Simulation summary

Ba₃Nb₂O₈ (01-15)/CuRhO₂ (10-11) by r²SCAN+rVV10 -> interface separation energy 1.50 J/m^2, closest atomic contact across the interface 1.82 angstrom, interfacial dipole shift -0.83 eV
Na₃AgO₂ (110)/LaOCl (001) junction by r²SCAN+rVV10 with HSE06 band edges -> valence band lineup (Na₃AgO₂ measured from LaOCl) 3.23 eV, conduction band lineup (Na₃AgO₂ measured from LaOCl) -0.08 eV
Sb (0001) on a Sn-terminated 211 MAX-type Ti₂SnC (0001) substrate by r²SCAN+rVV10 -> work of interfacial separation per unit area 0.64 J/m^2, contact angle θ 0 °, separation between the metal and substrate slabs 2.90 angstrom
interface of In₀.₁₈₇₅Al₀.₅₆₂₅Ga₀.₂₅N with GaN, coherently strained to (0001)-oriented GaN by HSE06 + SOC (remark: this method failed a lab check: barrier for holes) -> valence band lineup (In₀.₁₈₇₅Al₀.₅₆₂₅Ga₀.₂₅N measured from GaN) -0.185 eV
Pt (111) on a TiO₂ (001) (anatase type) substrate by r²SCAN+rVV10 (remark: this method failed a lab check: a work of adhesion's change between two substrates) -> work of interfacial separation per unit area 1.24 J/m^2, work of adhesion W_ad (at most 2γ_metal) 1.24 J/m^2, contact angle θ 114 °
NiSi(100)/Si(111) junction with La replacing Ni at the interface, 2D concentration of 1.3×10¹⁴ atoms per cm² by r²SCAN (remark: another sort of site lies lower; the contact is strongly strained; an idealized interface; this method failed its lab check) -> relative energy (Si site in bulk-like NiSi vs. main interface site) 1.96 eV
Pm-3m CsCl(100) on Pnma BiCuS2(001) by r²SCAN+rVV10 with HSE06 band edges -> valence band lineup (CsCl measured from BiCuS₂) -2.75 eV, conduction band lineup (CsCl measured from BiCuS₂) 2.64 eV
Nb₃Ir–β-Ga₂O₃ (001) interface by r²SCAN with HSE06 band edges (remark: this method failed its lab check) -> Schottky barrier height for electrons 0.06 eV, Schottky barrier height for holes 4.13 eV
Au (001) on a ZrO₂ (100) (polar orthorhombic hafnia type) substrate by r²SCAN+rVV10 -> separation between the metal and substrate slabs 2.23 angstrom
Al (111) on a fluorite-type SrF₂ (111) substrate by r²SCAN+rVV10 with HSE06 band edges -> Schottky barrier height for electrons 2.09 eV
Pb₂ZrTiO₆ (110) [perovskite (100)]/GaAs (100) junction by r²SCAN+rVV10 with HSE06 band edges -> valence band lineup (Pb₂ZrTiO₆ measured from GaAs) -1.86 eV
GaSe (0001) (P6₃/mmc)/BaTe (100) junction by r²SCAN+rVV10 with HSE06 band edges -> valence band lineup (GaSe measured from BaTe) -0.74 eV, conduction band lineup (GaSe measured from BaTe) -0.99 eV
CuZn (110) on a C40-type TaSi₂ (0001) substrate by r²SCAN+rVV10 -> work of interfacial separation per unit area 3.38 J/m^2, work of adhesion W_ad (at most 2γ_metal) 3.23 J/m^2, contact angle θ 0 °, separation between the metal and substrate slabs 2.12 angstrom
interface of MgS₁₋ₓSeₓ (x = 0.875) with Zn₀.₃₁₂₅Mg₀.₆₈₇₅Se₀.₇₅Te₀.₂₅, coherently strained to (110)-oriented InP by HSE06 + SOC -> conduction band lineup (Zn₀.₃₁₂₅Mg₀.₆₈₇₅Se₀.₇₅Te₀.₂₅ measured from MgS₀.₁₂₅Se₀.₈₇₅) -0.116 eV, valence band lineup (MgS₀.₁₂₅Se₀.₈₇₅ measured from Zn₀.₃₁₂₅Mg₀.₆₈₇₅Se₀.₇₅Te₀.₂₅) -0.889 eV, theoretical band gap of MgS₀.₁₂₅Se₀.₈₇₅ 3.573 eV, theoretical band gap of Zn₀.₃₁₂₅Mg₀.₆₈₇₅Se₀.₇₅Te₀.₂₅ 2.567 eV
Zr₃GeO₈ (001)/SiO₂ (001) (P4₁2₁2) junction by r²SCAN+rVV10 with HSE06 band edges -> valence band lineup (Zr₃GeO₈ measured from SiO₂) 0.93 eV, conduction band lineup (Zr₃GeO₈ measured from SiO₂) -0.91 eV
Rh₂Ge–AlP (001) interface by r²SCAN with HSE06 band edges (remark: this method failed a lab check: a barrier's change between two contacts on one III–V crystal; this method failed a lab check: a barrier's change between two nitrides or other such compounds on Si or Ge) -> Schottky barrier height for electrons 0.83 eV, Schottky barrier height for holes 1.43 eV
InN (11-20)/GaAs (110) junction by HSE06 (remark: this method missed its lab check) -> valence band lineup (InN measured from GaAs) -0.84 eV, conduction band lineup (InN measured from GaAs) -1.50 eV; vs experiment: the interface of InN with GaAs: valence band offset 0.94 eV (in size, (111) face, InN on GaAs(111), type II, photoemission), conduction band offset 1.66 eV (in size, (111) face, InN on GaAs(111), type II, photoemission)
LiTl (110)/RhF₃ (01-12) by r²SCAN+rVV10 with HSE06 band edges (remark: this method failed a lab check: a barrier's change between two metals on one substrate) -> Schottky barrier height for electrons 1.37 eV, Schottky barrier height for holes 1.83 eV
Al(001) on SiC(110) (zinc blende structure) by r²SCAN+rVV10 (remark: this method failed its lab check) -> work of interfacial separation per unit area 2.60 J/m^2, work of adhesion W_ad (at most 2γ_metal) 2.39 J/m^2, contact angle θ 0 °; vs experiment: Al on SiC: work of adhesion 1.45 J/m² (1373 K, liquid metal)
Gd–InAs (001) interface by r²SCAN -> interfacial energy -3.59 J/m^2
amorphous ZrO₂ covered by crystalline Ti₃WN₄, interfacial oxygen 4.5 nm⁻² by r²SCAN (remark: a learned potential made the glass; this method failed its lab check) -> effective work function (EWF) 4.575 eV
Fm-3m Rh2P(110) on Fd-3m MgAl2O4(110) by r²SCAN+rVV10 (remark: this method failed a lab check: work of separation) -> interface separation energy 1.17 J/m^2
NbPt2 on Ge(111) by r²SCAN -> interfacial energy 0.60 J/m^2
BeTe (110)/CuInS₂ (110) junction, coincidence cell 3 by r²SCAN+rVV10 (remark: this method missed its lab check) -> valence band lineup (BeTe measured from CuInS₂) -0.09 eV, conduction band lineup (BeTe measured from CuInS₂) 1.59 eV
MnTiO₃ (01-12)/AlP (110) junction by r²SCAN+rVV10 with HSE06 band edges -> valence band lineup (MnTiO₃ measured from AlP) -1.07 eV, conduction band lineup (MnTiO₃ measured from AlP) 0.02 eV
amorphous SiO₂/largely crystalline HfO₂ with an oxide layer whose cations are 75% Yb and 25% Ba by r²SCAN with HSE06's opening (remark: a learned potential made the glass; 4f levels left out) -> theoretical slab bandgap 4.801 eV
TaO₂ (100)/LaOCl (001) by r²SCAN+rVV10 with HSE06 band edges (remark: this method failed a lab check: a barrier's change between two metals on one substrate) -> Schottky barrier height for electrons 1.79 eV, Schottky barrier height for holes 3.81 eV
Cmcm LaRh(010) on R-3c TeO3(12-32) by r²SCAN+rVV10 -> closest atomic contact across the interface 2.11 angstrom, interfacial dipole shift -3.71 eV
LaSn₃ (110)/IrP₃ (110) by r²SCAN+rVV10 with HSE06 band edges (remark: this method failed a lab check: a barrier's change between two metals on one substrate) -> Schottky barrier height for electrons 0.95 eV, Schottky barrier height for holes -0.25 eV
I4/mmm Bi2O2Se(103) on P-4m2 Ga2AsP(100) [zincblende (110)] by r²SCAN+rVV10 with HSE06 band edges -> valence band lineup (Bi₂O₂Se measured from Ga₂AsP) -0.80 eV
Bi₂TeO₆ (010)/K₂Se₃ (010) by r²SCAN+rVV10 -> interface separation energy 0.79 J/m^2, closest atomic contact across the interface 2.58 angstrom, interfacial dipole shift 1.98 eV
PtSe₂ (0001)/Sc₂O₃ (110) by r²SCAN+rVV10 -> closest atomic contact across the interface 2.84 angstrom, interfacial dipole shift 0.39 eV